First-principles data

## monoclinic ZrO2, niobium–hydrogen complex (Nb_Zr–H_i), ground-state structure at each charge state q
DD-r²SCAN results
remark: the supercell may bias an open shell's anisotropy; not checked against measurements
linear strain dependence of the formation energy under in-plane biaxial tension on (001), defect charge -1, Fermi level pinned at the valence band edge: -90 meV/%
formation energy change per unit tensile strain under [100] uniaxial stress, q = -1, EF at the valence band maximum: -59 meV/%